DFT results

O-vacancy defect near the interface between HfO2 and GaN(0001), a-HfO2/GaN(0001) Ga-face, interface 1, 3.0 Å into the a-HfO2, site bonded to 3 Hf / HISS (remark: one site in one model; shallow levels aren't counted; the defect moves or rebonds away from this site; a lower structure may be missing) / stable charge state across the GaN band gap 2 e
near-interface H_i at the GaN(1-100)/Si3N4 interface, within amorphous Si3N4, 0.8 Å off interface 2, attached to 1 N in charge state q = +1, to 1 Ga and 1 Si in charge state q = -1 / DFT-r2SCAN (remark: one site in one model; shallow levels aren't counted) / stable charge state across the GaN band gap 1 e